{"formula": "CdZn2BeTe4", "sg": "P-42m", "xc": "DFT-LDA", "ΔE_f [eV/atom]": -0.35}
{"formula": "Al6BAs7", "sg": "R3m", "xc": "N12", "ΔE_f [eV/atom]": -0.19}
{"formula": "Y3AgAuIn", "sg": "I4/mmm", "xc": "hybrid DFT (HSE06)", "ΔE_f [eV/atom]": -0.64}
{"formula": "Ga5NAs4", "sg": "I-4", "xc": "optB88-vdW", "remark": "doubtful: it includes the strain energy of another functional's geometry", "ΔE_f [eV/atom]": -0.29}
{"formula": "Ru2SrGeP", "sg": "I4mm", "xc": "optB88-vdW", "ΔE_f [eV/atom]": -0.74}
{"formula": "AlGa3P2Sb2", "sg": "R3m", "xc": "DFT-LDA", "remark": "doubtful: it includes the strain energy of another functional's geometry", "ΔE_f [eV/atom]": -0.19}
{"formula": "Ga2CaSb2O7", "sg": "R32", "xc": "SevenNet-l3i5 (machine-learned potential)", "ΔE_f [eV/atom]": -1.84}
{"formula": "InBiSb2Se6", "sg": "R3m", "xc": "DFT-LDA", "ΔE_f [eV/atom]": -0.32}
{"formula": "Sr3Se2Te", "sg": "P-3m1", "xc": "SOGGA", "ΔE_f [eV/atom]": -1.89}
{"formula": "InZn2NO2", "sg": "Cmc21", "xc": "MACE-MPA-0 (machine-learned potential)", "ΔE_f [eV/atom]": -1.02}
{"formula": "PbSnTl2S3", "sg": "Cm", "xc": "DFT-LDA", "ΔE_f [eV/atom]": -0.47}
{"formula": "B2 AlNi", "xc": "DFT (r2SCAN)", "ΔE_f [eV/atom]": -0.70, "experiment": "formation enthalpy -120 kJ/mol (B2)"}